According to GGA-PBE, the (110) surface of TiNbCN (P4/mmm) (8.8 Å film) has a γ_surf of 1.32 J m-2.
According to GGA-PBEsol, the (010) facet of GaScY2N4 (#8) (thickness t = 8.1 Å) has a γ_surf of 2.20 J m-2.
According to LDA, the (11-20) facet of Y3C2Br (#164) (thickness t = 7.2 Å) has a γ_surf of 1.61 J m-2.
According to GGA-PBEsol, the (010) surface of HfTiGe2 (Amm2) (7.5 Å film) (remark: doubtful: it includes the strain energy of another functional's geometry) has a γ_surf of 1.80 J m-2.
At the SevenNet-l3i5 (machine-learned potential) level, the (11-20) surface of Hf2CH (R-3m) (8.2 Å film) shows a γ_surf of 1.86 J m-2.
According to GGA-PBE, the (100) surface of YB4 (P4/mbm) (10.5 Å film) (remark: doubtful: it includes the strain energy of another functional's geometry) has a γ_surf of 2.63 J m-2.
At the MACE-MPA-0 (machine-learned potential) level, the (100) facet of TiSiO4 (#65) (thickness t = 6.3 Å) shows a γ_surf of 0.38 J m-2.
According to GGA-PBEsol, the (100) facet of AlPS4 (#82) (thickness t = 11.1 Å) has a γ_surf of 0.37 J m-2.
According to GGA-PBE, the (0001) facet of Pb2W (#180) (thickness t = 10.2 Å) has a γ_surf of 0.45 J m-2.
According to GGA-PBE, the (10-10) facet of hcp Lu (thickness t = 15.2 Å) has a γ_surf of 1.07 J m-2.
According to GGA-PBEsol, the (010) facet of AlIn3Pt2 (#65) (thickness t = 6.3 Å) has a γ_surf of 1.25 J m-2.
According to GGA-PBE, the (010) facet of MoTa (#65) (thickness t = 11.6 Å) has a γ_surf of 2.54 J m-2.